DFT results

Be2Mg3Se2Te3 [R3m], -1% biaxial strain in the (0001) plane; PET-OMat-S (machine-learned potential); V/N: 26 Å³/atom